Al12NbTaW2 [Pmmm]; DFT (LDA); average DOS within approximately ±0.4 eV of the Fermi level: 0.401 states/eV per atom
CN5Zr6 [P2/m], +2.4% [100] uniaxial strain; DFT (r2SCAN); average DOS within approximately ±0.4 eV of the Fermi level: 0.296 states/eV per atom; energy difference ΔE with respect to the unstrained lattice: 8.040 meV per atom; stress along the uniaxial loading direction (positive for tension): 8.913 GPa
Ge6Si5Ta [C2]; DFT-PBE (remark: doubtful); average DOS within approximately ±0.4 eV of the Fermi level: 0.296 states/eV per atom
Na2SrTa2Te7 [I4/mmm]; DFT-PBE; average DOS within approximately ±0.4 eV of the Fermi level: 0.525 states/eV per atom